First-principles data

1. trigonal La2NF2 (P-3m1): r²SCAN+rVV10 DOS at the Fermi level 0.35 per eV per atom
2. hexagonal ZrFeSb (P63mc): DFT-r2SCAN logarithmic derivative of the magnetic moment with respect to volume 1.34, K 107 GPa